{"compound": "monoclinic Ga2O3", "system": "substitutional Ba impurity at the Ga site, Ga tetrahedral site, q = -1", "method": "DFT-r2SCAN", "shortest Ba–O distance around Ba (×3) [Å]": 2.33, "harmonic barium–oxygen stretch constant for the 3 closest oxygen atoms [eV/Å²]": 8.9, "Ba–O distance (4th nearest O atom) [Å]": 2.37, "Ba–O stretching force constant for the 4th nearest O atom [eV/Å²]": 8.2}